ordered MgS0.6Se0.2Te0.2 (space group Imm2), strained +2.25% in shear between [100] and [010] | CAM-B3LYP | theoretical energy gap 5.29 eV
ordered Hf0.5Ti0.5SSe (space group C2/m) | DFT (r2SCAN) | theoretical energy gap 0.20 eV
Ag10PtAu (space group Fmmm), -1.5% equibiaxial strain in (100) | HSEsol | theoretical energy gap 0.00 eV
WRuIr2 (space group Amm2) | PBEsol+DMFT | theoretical energy gap 0.00 eV
Hf3S2Se2Te2 (space group P3m1), -2.25% biaxial (0001) strain at constant perpendicular cell length | rev-vdW-DF2 | theoretical energy gap 0.00 eV
KTaO3 (space group Cmmm) | mBJ | theoretical energy gap 3.61 eV [experimental value: KTaO3 (Pm-3m): band gap = 3.4 eV]
Sn2AlTaO6 (space group R-3) | hybrid DFT (HSE06) | theoretical energy gap 2.76 eV
KAgBr2 (space group P4/nmm) | DFT-PBEsol | theoretical energy gap 1.49 eV
LuTi2Ga4 (space group I4/mmm), uniaxial strain ε = +3.6% along [001] | HSE12+SOC | theoretical energy gap 0.00 eV
Cd5Hg2S6Se (space group Imm2), uniaxial strain ε = -1% along [100] | hybrid DFT (HSE06) | theoretical energy gap 1.16 eV
Zr2NbVN4 (space group Pmm2) | hybrid DFT (HSE06) | theoretical energy gap 0.00 eV
InAlO3 (space group Pm-3m), fixed LaAlO3 cell | DFT-PBEsol | theoretical energy gap 0.00 eV